DFT results

Q: What does rev-vdW-DF2 give for the band of the Ru-O stretch of OH bonded to Ru (mixed with the Ru-O stretch of O bonded to Ru and Si; one mode per cell) at the reacting site after the step O-Ru(C5H5)* + H2O + H2O → O-Ru(OH)* + CpH + H2O (earlier: RuCp2 binds at O-H and loses Cp as CpH) on α-cristobalite SiO2(101) with 4.9 single silanols per nm² (1.6 nm² cell) (remark: the product may have lower forms)?
A: The ⟨d⟩ of the stretching bonds is 1.947 Å.